amorphous InGaZnO4 (cooled at 3 K/ps), O atom (neighbours Ga at 1.88 Å (which has 3 O), Ga at 1.89 Å (4 O), In at 2.16 Å (5 O); 2.55 Å from the defect) at interstitial H (charge -1; as H on metal; nearest metals Ga at 1.6 Å, In at 2.1 Å, Zn at 2.6 Å, Zn at 3.2 Å and Zn at 3.3 Å)
functional: HSE06 on r²SCAN geometries
remark: such values missed their lab check; a learned potential made the glass; usually not the lowest form at this charge; includes a lasting rearrangement of the glass
¹⁷O QCC (C_Q): 5.41 MHz
EFG tensor asymmetry: 0.58